FeZnBi2O6 in R3, #146 / HSE06 hybrid DFT / calculated least direct gap 1.18 eV / calculated band gap with spin-orbit coupling 0.98 eV
GaScLi2Cl6 in R3, #146 / HSE06 hybrid DFT / calculated least direct gap 4.02 eV / calculated band gap with spin-orbit coupling 3.89 eV
Ag3OF2 in Pnma / HSE06 hybrid DFT / calculated least direct gap 0.60 eV
VAgBr4 in C2/c, #15 / HSE06 hybrid DFT / calculated least direct gap 1.95 eV
SnCuLaS3 in P2_1/m, #11 / HSE06 hybrid DFT / calculated least direct gap 2.38 eV / calculated band gap with spin-orbit coupling 2.14 eV / calculated least direct gap with spin-orbit coupling 2.37 eV
Cs5RbH6 in C2/m / HSE06 hybrid DFT / calculated least direct gap 3.28 eV / calculated band gap with spin-orbit coupling 3.28 eV
Cs3NbCl7 in P4/mbm / r2SCAN+rVV10 / calculated least direct gap 0.43 eV
AgCs5O2Te in P4/mmm, #123 / HSE06 hybrid DFT / calculated least direct gap 2.29 eV / calculated band gap with spin-orbit coupling 2.25 eV / calculated least direct gap with spin-orbit coupling 2.27 eV
UAc6O12 in R-3, #148 / HSE06 hybrid DFT / calculated least direct gap 3.61 eV / calculated band gap with spin-orbit coupling 3.38 eV / calculated least direct gap with spin-orbit coupling 3.40 eV
HfCu2S3 in C2/m, #12 / HSE06 hybrid DFT / calculated least direct gap 1.61 eV / calculated band gap with spin-orbit coupling 1.57 eV / calculated least direct gap with spin-orbit coupling 1.61 eV
CsIF8 in P4/nmm, #129 / HSE06 hybrid DFT / calculated least direct gap 4.09 eV / calculated band gap with spin-orbit coupling 4.08 eV / calculated least direct gap with spin-orbit coupling 4.10 eV
ZrIn3F7 in P1, #1 / HSE06 hybrid DFT / calculated least direct gap 3.26 eV / calculated band gap with spin-orbit coupling 2.72 eV
MoVF6 in R-3, #148 / HSE06 hybrid DFT / calculated least direct gap 2.76 eV
K4FrF5 in C2/m, #12 / HSE06 hybrid DFT / calculated least direct gap 7.46 eV / calculated band gap with spin-orbit coupling 7.14 eV / calculated least direct gap with spin-orbit coupling 7.24 eV
Al2Zn3Te6 in R3, #146 / HSE06 hybrid DFT / calculated least direct gap 2.53 eV / calculated band gap with spin-orbit coupling 2.26 eV / calculated least direct gap with spin-orbit coupling 2.28 eV
SnPbCd2Rb4 in Amm2, #38 / HSE06 hybrid DFT / calculated least direct gap 0.65 eV / calculated band gap with spin-orbit coupling 0.45 eV / calculated least direct gap with spin-orbit coupling 0.63 eV